Simulation summary

GFN1-xTB (tight binding) predicts that NbSi7C8 (#156) ((0001)-plane biaxial strain: -1.5%) has a DOS within ~0.4 eV of EF of 0.191 states/eV per atom. rev-vdW-DF2 gives TaWSe2Te2 (#156) (remark: doubtful) a DOS within ~0.4 eV of EF of 0.456 states/eV per atom. PBEsol predicts that Ti3Zr3C2N4 (#8) has a DOS within ~0.4 eV of EF of 0.333 states/eV per atom. AM05 gives PbSi5Ge6 (#156) (+1.5% uniaxial deformation along [0001]) a DOS within ~0.4 eV of EF of 0.133 states/eV per atom. PBEsol predicts that PbSi5Ge4C2 (Cm) (+1% biaxial strain in the (001) plane) has a DOS within ~0.4 eV of EF of 0.133 states/eV per atom, a total energy per atom referenced to zero strain of 2.149 meV atom⁻¹ and an average of the two in-plane principal stresses (tension taken as positive) of 1.886 GPa. PBEsol predicts that Co4GeSi (#26) (spin-unpolarized) has a DOS within ~0.4 eV of EF of 1.081 states/eV per atom and an E − E(FM start) of 5.05 meV per Co atom. GFN1-xTB (tight binding) predicts that W2MoS9 (#65) (pressure: 3 GPa) has a DOS within ~0.4 eV of EF of 0.305 states/eV per atom. PBEsol gives CoRhAl2 (Imm2) (on the lattice of CoNiAl2) (remark: doubtful) a DOS within ~0.4 eV of EF of 0.351 states/eV per atom. rev-vdW-DF2 predicts that NiPtTi2Si2 (#31) (+1.5% biaxial strain parallel to (010), zero out-of-plane strain) has a DOS within ~0.4 eV of EF of 0.515 states/eV per atom. r2SCAN gives TaNb2VO8 (#10) ((100)-plane biaxial strain: -1.5%) a DOS within ~0.4 eV of EF of 0.348 states/eV per atom, a spin polarization near the Fermi level of 34.26 % and a maximum spin magnetic moment on a single atom of 1.979 Bohr magnetons. LDA predicts that AlGaB2N4 (#156) has a DOS within ~0.4 eV of EF of 0.271 states/eV per atom. PBEsol gives Sn3Fe13 (#221) (pressure: 5 GPa) a DOS within ~0.4 eV of EF of 0.899 states/eV per atom, a spin polarization near the Fermi level of -21.41 % and a maximum spin magnetic moment on a single atom of 2.577 Bohr magnetons.